Formula & Case & Method & Remark & Binding energy (positive if bound) relative to interstitial F 5.2 Å into the amorphous SiO2 (Fermi level at the VBM of Si) [eV] & Binding energy (positive if bound) relative to interstitial F 5.2 Å into the amorphous SiO2 (Fermi level at mid-gap of Si) [eV] & Binding energy (positive if bound) relative to interstitial F 5.2 Å into the amorphous SiO2 (Fermi level at the CBM of Si) [eV] \\
\hline
O vacancy with extra F near the Si(001)/SiO2 interface, model 3 & 5.6 Å deep in a-SiO2, measured from interface 1 & hybrid DFT (HSE06) & one site in one model; not checked against measurements & 2.94 & 1.81 & 0.80 \\